{"compound": "tetragonal calcium ruthenium rhodium arsenide CaRuRhAs2", "space_group": "I-4m2", "method": "PBEsol", "lowest ω_opt(Γ) (< 0 if imaginary) [cm-1]": 127.6}
{"compound": "Rh3PtAl4", "space_group": "P4/mmm", "system": "neutral Pt vacancy, 32-atom cell", "method": "r²SCAN", "average outward displacement of the defect's nearest neighbors [Å]": -0.042, "largest atomic shift in the host crystal [Å]": 0.070}
{"compound": "trigonal intermetallic FeCo3Pd2", "space_group": "P3m1", "system": "(11-20)-oriented surface, 6.5 Å thick film", "method": "HSE06", "remark": "doubtful: it includes the strain energy of another functional's geometry", "γ_surf [J m⁻²]": 1.55}
{"compound": "L12 VPd3", "system": "(111)-oriented surface, 4.4 Å thick film", "method": "LDA", "computed bandgap [eV]": 0.00}
{"compound": "orthorhombic intermetallic FeZn2", "space_group": "Cmcm", "system": "(001)-oriented surface, 10.5 Å thick film", "method": "PBEsol", "work function Φ [eV]": 4.74}
{"compound": "Pt3TeS5", "space_group": "Cm", "system": "sheet, 1 layer", "method": "LDA", "computed bandgap [eV]": 1.13}
{"compound": "cubic intermetallic TaRuCoZn", "space_group": "F-43m", "system": "V_{Ru}⁰, calculated in a cell of 32 atoms", "method": "OFR2", "density of states within about 0.4 eV of the Fermi energy [states/eV per atom]": 0.357}
{"compound": "tetragonal ordered Sc0.5In0.25Al0.25N", "space_group": "P4mm", "system": "(110)-oriented surface, 11.1 Å thick film", "method": "HSE06", "γ_surf [J m⁻²]": 0.93}
{"compound": "tetragonal intermetallic ScAuAg", "space_group": "P4/mmm", "system": "(110)-oriented surface, 7.4 Å thick film", "method": "HSE12s", "remark": "doubtful: it includes the strain energy of another functional's geometry", "γ_surf [J m⁻²]": 1.18}
{"compound": "hexagonal intermetallic Ca2Zn3Al", "space_group": "P63/mmc", "system": "(10-10)-oriented surface, 9.6 Å thick film", "method": "r²SCAN", "density of states within about 0.2 eV of the Fermi energy [states/eV per atom]": 0.367}
{"compound": "V3Fe2", "space_group": "P4/mmm", "system": "(110) surface, 6.1 Å film", "method": "PBEsol", "work function Φ [eV]": 4.67}
{"compound": "monoclinic Y5ScAs3Te3", "space_group": "Cm", "method": "PBEsol", "ΔH_f [eV/atom]": -1.53}
{"compound": "orthorhombic intermetallic Ag3PtCu2Al10", "space_group": "Amm2", "method": "PBEsol", "ΔH_f [eV/atom]": -0.14}
{"compound": "L12 ScAl3", "space_group": "Pm-3m", "system": "neutral Al vacancy, 32-atom cell, Sc-rich", "method": "PET-OMat-S (machine-learned potential)", "ΔE_f [eV]": 0.85}
{"compound": "Pt6Ga8Ge", "space_group": "R-3", "system": "(0001) surface, 10.5 Å film", "method": "r²SCAN", "γ_surf [J m⁻²]": 1.18}
{"compound": "Y4Bi3", "space_group": "I-43d", "system": "Sb substituting for Bi, 1 in 12", "method": "HSE06", "density of states within about 0.4 eV of the Fermi energy [states/eV per atom]": 0.847}
{"compound": "hexagonal intermetallic Ba2Sr3In5Sn", "space_group": "P-6m2", "system": "V_{Sr}⁰ (14-fold site), calculated in a cell of 33 atoms", "method": "r2SCAN+SOC", "density of states within about 0.4 eV of the Fermi energy [states/eV per atom]": 0.399}
{"compound": "AgSbS", "space_group": "Pnma", "method": "PET-MAD-S 1.6 (machine-learned potential)", "remark": "without LO-TO splitting", "highest optical phonon frequency at Γ [cm-1]": 337}
{"compound": "tetragonal FeSi2 (iron disilicide)", "space_group": "P4/mmm", "system": "Li_{Fe}, site fraction 1/8", "method": "LDA", "remark": "doubtful: it includes the strain energy of another functional's geometry", "substitution energy [eV]": 1.71}
{"compound": "rhombohedral magnesium hafnium arsenide MgHfAs2", "space_group": "R3m", "system": "(11-20)-oriented surface, 9.5 Å thick film", "method": "PET-OMAD-S (machine-learned potential)", "γ_surf [J m⁻²]": 1.06}
{"compound": "C14 NbCo2", "space_group": "P63/mmc", "system": "Ni substituting for Co (site 1 of 2), 1 in 24", "method": "PBEsol", "substitution energy [eV]": 0.00}
{"compound": "inverse Heusler Fe2CoSi", "space_group": "F-43m", "system": "Ni substituting for Co, 1 in 8", "method": "HSE06", "remark": "doubtful: the cells may be in different spin or electronic states, so their differences needn't come from the stated change", "density of states within about 0.4 eV of the Fermi energy [states/eV per atom]": 0.278, "spin polarisation near the Fermi level [%]": -11.41, "net μ_spin per cell [μB]": 50.48}
{"compound": "cubic SiN2", "space_group": "Pa-3", "system": "B_{N}, site fraction 1/16", "method": "RS-DDH", "computed maximum gap around the Fermi energy [eV]": 3.015, "computed HOMO-LUMO gap [eV]": 1.506, "net μ_spin per cell [μB]": 2, "largest single-site spin moment (m_max) [μB]": 0.536}
{"compound": "RuPd3Ni2", "space_group": "P2/m", "method": "PBEsol", "remark": "doubtful: it relaxed to a cell whose proportions differ from the given one's by over 8%", "V/N [Å³/atom]": 13.0}
{"compound": "monoclinic potassium lithium lead oxide K2Li2PbO4", "space_group": "C2/m", "method": "LDA", "computed HOMO-LUMO gap [eV]": 1.632}
{"compound": "zirconium titanium tin selenide ZrTi2Sn2Se10", "system": "sheet", "method": "r²SCAN", "EA [eV]": 5.42}
{"compound": "monoclinic intermetallic Fe3Pt5CoNi", "space_group": "Pm", "method": "PBEsol", "magnetic moment [Bohr magnetons per atom]": 1.32}
{"compound": "triclinic GaSH", "space_group": "P1", "system": "P_{S} (site 1 of 2), site fraction 1/8", "method": "BEEF-vdW", "net μ_spin per cell [μB]": 0.997, "largest single-site spin moment (m_max) [μB]": 0.216}
{"compound": "Si2GeN4", "space_group": "P21/m", "system": "(010) surface, 7.4 Å film", "method": "PBEsol", "ionization energy [eV]": 5.87}
{"compound": "trigonal Ti3VC2Sb2", "space_group": "P3m1", "method": "PBEsol", "computed bandgap [eV]": 0.00}
{"compound": "monoclinic nickel tantalum selenide NiTa2Se6", "space_group": "C2/m", "system": "sheet, number of layers: 1", "method": "HSE06+D3(BJ)", "computed bandgap [eV]": 0.00}
{"compound": "Sr2PbO4-type cadmium stannate", "system": "Se_{O} (5-fold site), site fraction 1/16", "method": "HSE06", "remark": "doubtful: it includes the strain energy of another functional's geometry", "substitution energy [eV]": 2.89}